{"formula": "BAl₂N₃", "sg": "Cc", "case": "biaxially strained by -2% in the (100) plane", "xc": "DFT-PBEsol", "energy relative to the unstrained cell [meV/atom]": 13.34, "mean in-plane stress, positive in tension [GPa]": -12.62}
{"formula": "Ca₂YCu₃", "sg": "P4/mmm", "case": "with the lattice vectors of Ca₂YZn₃", "xc": "DFT-HSE06", "density of states within about 0.2 eV of the Fermi level [states/eV per atom]": 0.669}
{"formula": "arsenopyrite-type FeAsTe", "case": "-2% uniaxial strain parallel to [010]", "xc": "N12", "volume [Å³/atom]": 16.6}
{"formula": "AgCuZnSiSe₄", "sg": "I4̄", "xc": "DFT (LDA)", "volume [Å³/atom]": 21.6}